Computed values

vdW-DF-C09 run on NiAg6 (R-3m) (remark: doubtful: it includes the strain energy of another functional's geometry) finished: formation energy = 0.1 eV per atom
PET-OMat-S (machine-learned potential) run on monoclinic CrH6Li3 (C2/m, no. 12) finished: formation energy = -0.2 eV per atom
r2SCAN+SOC run on trigonal As2KPb2Rb (P3m1, no. 156) finished: formation energy = -0.5 eV per atom
PET-OMat-S (machine-learned potential) run on rhombohedral C3N4Ti5Zr2 (R3m, no. 160) finished: formation energy = -1.4 eV per atom
HSE06 run on rhombohedral CdPb2S4Sn (R-3m, no. 166) finished: formation energy = -0.5 eV per atom
HSE06 run on trigonal CGa2GeHf4 (P-3m1, no. 164) (remark: doubtful: it includes the strain energy of another functional's geometry) finished: formation energy = -0.6 eV per atom
PET-OMat-S (machine-learned potential) run on LaZnGa (Ima2) finished: formation energy = -0.5 eV per atom
r2SCAN run on rhombohedral La2MgO6Pb (R-3, no. 148) finished: formation energy = -2.8 eV per atom
LDA run on tetragonal Ca2GeO6Sn (I4/m, no. 87) finished: formation energy = -2.6 eV per atom
r2SCAN+rVV10 run on orthorhombic C3H20N4Se10 (Fmm2, no. 42) finished: formation energy = -0.1 eV per atom
r2SCAN+rVV10 run on tetragonal Pt6SnTi (P4/mmm, no. 123) (remark: doubtful: it includes the strain energy of another functional's geometry) finished: formation energy = -0.7 eV per atom
WC run on NaCl-type CoN (remark: doubtful: it includes the strain energy of another functional's geometry) finished: formation energy = 0.4 eV per atom